Calculated properties

stannite Cu2ZnSiTe4 (I-42m) was studied in r²SCAN+rVV10, where its calculated direct band gap equals 0.59 eV. As measured, Cu2ZnSiTe4 (I-42m) has a band gap of 1.47 eV (stannite, 300 K, direct).